Calculated properties

Fe2NiGa in I4/mmm by PET-OMat-S (machine-learned potential) → B0 145 GPa
ordered In0.25Ga0.75N in #25, neutral Ga-site vacancy (V_Ga) (site 1 of 2), supercell size: 32 atoms, reference: pure elements by optB88-vdW (remark: doubtful: it includes the strain energy of another functional's geometry) → E_form 7.18 eV